DFT results

Calculations on a defect pair of interstitial N and a substitutional Sc impurity at the Al site in AlN (charge +1, spin 1, about Cs symmetry, nucleus: N with 1 N at 1.26 Å, 1 Al at 1.83 Å and 1 Sc at 2.14 Å, part of the defect and with the most spin) with r²SCAN on HSE06 geometries (remark: in a test radical the isotropic part was over 25% off the all-electron value) yield an isotropic part of the nitrogen-14 hyperfine tensor of 23.8 MHz and an axial part b of the ¹⁴N hyperfine interaction (A∥ = a_iso + 2b) of -12.8 MHz.